Simulation summary

Formula & Space group & Case & experiment & Method & Result \\
\hline
MgScGaO4 & R3m & (11-20) surface, 6.6 Å film & - & GGA-PBE & ionization potential 5.71 eV \\
VCl3 & No. 148 & - & a = 6.01 Å (FeCl3 type, X-ray powder diffraction), density = 2.82 g/cm³ (293 K, pyknometry) & PBE+D3(BJ) & lattice constant a 5.932 Å; lattice constant c 17.18 Å; density 2.992 g/cm³; mean distance to the nearest neighbour 2.370 Å; mean spacing of the layers 5.728 Å \\
ThGeO4 & No. 141 & (100) slab, 10.9 Å film & - & MACE-MPA-0 (machine-learned potential) & surface energy 0.77 J/m² \\
RhMnS4 & No. 14 & - & - & GGA-PBEsol & energy of formation -0.69 eV per atom \\